Relaxed structures from a DFT study of La on Al's site next to interstitial Cu in Al2O3 (R-3c)

They can include metastable forms and reference structures, such as a clean host or a free molecule. Learned potentials proposed many of the starting structures, and made any amorphous part.

A periodic cell (Al151CuLaO228, charge +1), relaxed in r2SCAN:
381
Lattice="4.7594 8.2436 12.996 -4.7594 8.2436 -12.996 -11.8986 6.8697 8.664" pbc="T T T"
Al -4.768 8.208 -11.09
Al -7.15 9.619 -10.592
O -4.065 6.948 -9.808
O -3.991 9.526 -9.648
Al -9.528 10.984 -8.901
Al -4.89 8.173 -8.454
O -3.092 5.453 -7.556
O -3.359 7.727 -7.604
O -5.48 9.738 -7.584
O -8.08 10.985 -7.581
O -3.529 11.41 -7.606
O -10.25 12.259 -7.573
Al -7.153 9.612 -6.738
Al -9.524 10.994 -6.253
Al -2.404 6.776 -6.23
Al -4.829 11.056 -6.232
O -4.059 6.712 -5.398
O -6.431 8.346 -5.421
O -8.607 9.616 -5.413
O -3.937 9.638 -5.412
O -6.444 10.886 -5.4
O -8.799 12.483 -5.412
O -4.056 12.521 -5.4
O -10.986 13.743 -5.409
Al -2.389 4.098 -4.563
Al -4.798 8.225 -4.578
Al -11.893 12.365 -4.571
Al -7.156 12.383 -4.568
Al -2.375 12.406 -4.581
Al -2.381 9.619 -4.488
Al -4.776 5.477 -4.088
Al -7.156 9.619 -4.084
Al -14.275 13.737 -4.085
Al -9.52 13.74 -4.093
Al -4.765 13.757 -4.091
O -3.342 8.143 -3.303
O -3.172 11.182 -3.306
O -10.235 15.222 -3.265
O -3.116 5.352 -3.245
O -5.523 6.964 -3.244
O -8.07 8.242 -3.247
O -10.25 9.507 -3.246
O -5.503 9.497 -3.225
O -7.876 11.105 -3.244
O -10.444 12.368 -3.246
O -5.702 12.381 -3.248
O -12.632 13.645 -3.222
O -7.877 13.631 -3.243
O -3.105 13.661 -3.248
O -15.008 15.229 -3.233
Al -2.381 6.811 -2.418
Al -7.165 6.858 -2.404
Al -9.521 10.988 -2.406
Al -4.805 11.015 -2.418
Al -11.864 15.127 -2.425
Al -7.129 15.111 -2.407
Cu -2.376 9.61 -2.316
Al -2.38 4.099 -1.916
Al -4.804 8.207 -1.922
Al -11.893 12.357 -1.929
Al -7.147 12.37 -1.924
Al -2.387 12.415 -1.926
O -1.454 2.738 -1.071
O -4.027 4.008 -1.076
O -1.653 5.599 -1.082
O -3.831 6.868 -1.079
O -6.427 8.125 -1.072
O -8.791 9.726 -1.08
O -10.973 10.99 -1.083
O -6.223 10.993 -1.08
O -13.545 12.23 -1.094
O -8.784 12.244 -1.083
O -4.032 12.244 -1.082
O -11.147 13.841 -1.088
O -6.401 13.847 -1.085
O -1.649 13.865 -1.082
O -8.576 15.108 -1.088
O -3.835 15.114 -1.078
O -11.123 16.364 -1.143
O -1.611 8.121 -1.027
O -4.06 9.697 -1.028
O -1.467 11.03 -1.03
O -13.394 15.14 -0.983
Al -14.333 13.631 -0.251
Al -4.762 5.49 -0.236
Al -7.146 9.614 -0.234
Al -9.464 13.72 -0.24
Al -4.758 13.738 -0.24
Al -2.38 9.617 -0.035
Al -0.006 2.749 0.247
Al -7.139 6.869 0.248
Al -9.516 10.982 0.246
Al 0.016 11 0.249
Al -11.771 15.038 0.21
Al -7.123 15.113 0.242
Al -2.388 15.11 0.238
Al -2.383 6.854 0.253
Al -4.778 10.994 0.253
O -0.907 1.37 1.109
O -3.105 2.635 1.083
O -5.48 4.239 1.088
O -0.737 4.241 1.074
O -3.305 5.496 1.087
O -5.486 6.762 1.087
O -0.731 6.769 1.088
O -3.102 8.342 1.129
O -7.868 8.353 1.089
O -10.433 9.612 1.085
O -5.684 9.616 1.094
O -0.916 9.636 1.124
O -12.61 10.869 1.082
O -7.866 10.875 1.086
O -3.129 10.875 1.127
O -10.239 12.469 1.081
O -5.486 12.472 1.086
O -0.736 12.471 1.087
O -12.834 13.744 1.081
O -8.026 13.719 1.077
O -3.303 13.731 1.081
O -10.161 14.967 1.074
O -5.481 14.997 1.083
O -0.742 14.991 1.065
O -12.149 16.587 1.06
O -7.842 16.601 1.081
O -3.104 16.597 1.085
O -10.31 17.954 1.107
La -14.277 16.487 1.218
Al -2.384 4.125 1.924
Al -9.516 8.243 1.93
Al -4.773 8.241 1.945
Al 0.007 8.252 1.939
Al -11.888 12.358 1.927
Al -7.131 12.354 1.931
Al -2.39 12.368 1.94
Al -9.483 16.496 1.918
Al -4.758 16.483 1.925
Al -4.762 5.503 2.413
Al -0.023 5.529 2.391
Al -11.894 9.614 2.411
Al -7.144 9.614 2.414
Al -9.493 13.734 2.408
Al -4.766 13.732 2.408
Al -0.018 13.706 2.39
Al -11.803 17.889 2.433
Al -7.12 17.87 2.41
Al -2.39 9.616 2.507
O -1.676 2.869 3.238
O 0.91 4.168 3.187
O -1.67 5.399 3.239
O 0.724 7 3.245
O 0.726 9.511 3.25
O 0.919 12.347 3.238
O -11.153 13.615 3.243
O -1.667 13.614 3.245
O -8.764 15.219 3.247
O -4.042 15.217 3.243
O -1.478 16.472 3.243
O -3.852 4.125 3.254
O -6.408 5.393 3.256
O -8.79 6.983 3.255
O -4.04 6.987 3.257
O -10.975 8.245 3.254
O -6.224 8.245 3.258
O -1.46 8.245 3.271
O -8.79 9.505 3.254
O -4.045 9.506 3.275
O -11.164 11.096 3.254
O -6.413 11.098 3.254
O -1.657 11.103 3.272
O -13.347 12.333 3.267
O -8.592 12.359 3.253
O -3.847 12.359 3.255
O -6.406 13.62 3.253
O -13.519 15.128 3.253
O -10.92 16.487 3.264
O -6.21 16.487 3.251
O -4.03 17.747 3.251
O -13.479 17.824 3.251
O -8.755 17.755 3.264
O -11.143 19.372 3.266
Al -0.068 2.85 4.08
Al -7.144 6.873 4.097
Al -2.391 6.874 4.102
Al -9.516 10.987 4.093
Al -4.774 10.995 4.107
Al -0.001 10.99 4.102
Al -11.863 15.091 4.083
Al -7.127 15.108 4.091
Al -2.427 15.077 4.092
Al -9.489 19.242 4.098
Al -2.452 4.15 4.579
Al -9.52 8.245 4.577
Al -4.771 8.245 4.592
Al -0.007 8.252 4.588
Al -11.895 12.349 4.582
Al -7.143 12.362 4.577
Al -2.392 12.354 4.589
Al -9.495 16.485 4.573
Al -4.769 16.49 4.576
Al -11.884 20.621 4.581
O -0.873 4.074 5.439
O -7.87 5.613 5.421
O -3.145 5.634 5.414
O 1.64 5.695 5.405
O -10.438 6.874 5.423
O -5.694 6.876 5.425
O -0.937 6.885 5.419
O -7.875 8.135 5.424
O -3.119 8.142 5.423
O 1.652 8.162 5.413
O -10.247 9.726 5.423
O -5.499 9.728 5.428
O -0.74 9.726 5.424
O -12.819 10.982 5.427
O -8.064 10.988 5.42
O -3.313 10.988 5.424
O 1.45 10.958 5.416
O -10.245 12.247 5.419
O -5.501 12.246 5.423
O -0.74 12.237 5.419
O -12.615 13.843 5.438
O -7.86 13.846 5.418
O -3.146 13.831 5.413
O -10.409 15.094 5.416
O -5.683 15.112 5.417
O -0.997 15.057 5.406
O -12.52 16.392 5.359
O -7.859 16.374 5.423
O -3.121 16.372 5.411
O -10.214 17.984 5.417
O -5.496 17.973 5.416
O -12.817 19.25 5.436
O -8.048 19.248 5.426
O -10.238 20.505 5.427
Al -11.846 17.89 6.243
Al -4.775 5.504 6.264
Al -0.023 5.518 6.252
Al -11.895 9.613 6.26
Al -7.146 9.618 6.263
Al -2.389 9.62 6.268
Al -9.498 13.725 6.255
Al -4.779 13.73 6.262
Al -0.01 13.709 6.254
Al -7.137 17.862 6.259
Al -7.144 6.874 6.744
Al -2.394 6.88 6.747
Al 2.373 6.889 6.74
Al -9.519 10.989 6.741
Al -0.006 10.976 6.75
Al -11.848 15.096 6.738
Al -7.138 15.118 6.741
Al -2.401 15.093 6.741
Al -9.498 19.249 6.746
Al -4.769 10.988 6.75
O -1.477 5.519 7.597
O -8.79 6.762 7.593
O -4.04 6.763 7.582
O 0.722 6.779 7.58
O -11.169 8.354 7.592
O -6.421 8.357 7.591
O -1.658 8.36 7.588
O -8.601 9.62 7.593
O -3.844 9.618 7.586
O 0.922 9.615 7.591
O -11.167 10.875 7.588
O -6.42 10.88 7.592
O -1.659 10.876 7.587
O 0.715 12.449 7.6
O -8.785 12.473 7.582
O -4.044 12.471 7.588
O -10.963 13.733 7.582
O -6.224 13.741 7.583
O -1.478 13.721 7.582
O -8.787 15.003 7.585
O -4.041 14.997 7.584
O -11.17 16.606 7.582
O -6.411 16.6 7.584
O -8.594 17.866 7.584
O -11.16 19.128 7.581
O -6.409 19.125 7.586
O -8.783 20.73 7.593
O -10.973 21.99 7.587
Al -9.52 8.246 8.409
Al -4.763 8.246 8.417
Al -0.005 8.251 8.427
Al -11.894 12.364 8.416
Al -7.141 12.369 8.423
Al -2.393 12.357 8.426
Al -9.51 16.491 8.423
Al -4.765 16.484 8.423
Al -11.897 20.616 8.416
Al -7.136 9.623 8.912
Al -2.379 9.618 8.91
Al 2.381 9.611 8.911
Al -9.515 13.75 8.901
Al -4.765 13.739 8.907
Al -7.136 17.863 8.907
O -3.294 8.241 9.747
O -5.481 9.511 9.74
O -3.109 11.103 9.749
O -10.444 12.384 9.728
O -5.687 12.366 9.747
O -7.869 13.629 9.748
O -10.25 15.232 9.745
O -5.492 15.225 9.748
O -8.06 16.491 9.746
O -10.241 17.752 9.746
O -7.867 19.35 9.747
O -10.442 20.601 9.737
O -0.726 6.988 9.753
O -8.065 8.244 9.764
O 1.458 8.25 9.754
O -10.247 9.506 9.763
O -0.73 9.507 9.751
O -7.88 11.093 9.772
O 1.655 11.088 9.759
O -0.928 12.358 9.757
O -3.12 13.621 9.751
Al 2.385 6.892 10.588
Al -9.547 11.019 10.569
Al -4.753 10.994 10.585
Al -0.001 10.986 10.593
Al -7.138 15.118 10.587
Al -9.518 19.235 10.586
Al -9.52 8.245 11.032
Al -4.718 8.247 11.054
Al 0.003 8.245 11.075
Al -7.132 12.376 11.067
Al -2.372 12.364 11.075
Al -9.52 16.492 11.069
Al -4.762 16.489 11.072
O -1.64 8.13 11.915
O 3.111 8.139 11.915
O -4.008 9.738 11.902
O 0.731 9.727 11.917
O -6.196 11.01 11.902
O -1.45 10.991 11.916
O -8.792 12.279 11.907
O -4.02 12.267 11.917
O -1.651 13.85 11.92
O -6.41 13.856 11.913
O -8.594 15.127 11.908
O -3.843 15.114 11.914
O -6.407 16.376 11.914
O -8.782 17.962 11.916
O -8.793 9.685 12.013
Al -7.014 9.627 12.744
Al -2.364 9.615 12.755
Al 2.376 9.613 12.756
Al -9.526 13.796 12.755
Al -4.761 13.753 12.758
Al -7.125 17.856 12.758
Al -4.694 11.04 13.241
Al 0.003 10.992 13.241
Al -9.514 11.138 13.205
Al -7.13 15.12 13.241
Al -9.505 19.163 13.242
O -0.906 9.616 14.083
O -7.862 10.867 14.076
O -3.064 10.897 14.077
O -5.482 12.498 14.079
O -8.056 13.75 14.075
O -3.297 13.745 14.086
O -5.484 15.01 14.081
O -7.863 16.598 14.083
Al -7.133 12.379 14.921
Al -2.366 12.376 14.928
Al -9.514 16.49 14.931
Al -4.753 13.744 15.407
O -8.591 12.384 16.239
O -3.827 12.373 16.249
O -6.404 13.637 16.249
O -8.788 17.744 16.248
O -1.643 11.11 16.251
O -8.788 15.228 16.25
Al -7.136 15.118 17.089
Al -2.372 12.375 17.576
O -7.862 13.857 18.415
O -7.865 16.376 18.416
Al -4.757 13.747 19.256
Al -7.137 15.116 19.737
